Simulation summary

When trigonal ZnIrF<sub>6</sub> (#163) is calculated with DFT (r2SCAN), the isotropic shear modulus μ (Hill approximation) is 21.94 GPa, the Young's modulus (Voigt–Reuss–Hill average) is 57.17 GPa, the elastic stiffness c11 is 63.06 GPa, the elastic stiffness c12 is 31.73 GPa, the elastic stiffness c13 is 40.07 GPa and the elastic stiffness c33 is 100.7 GPa.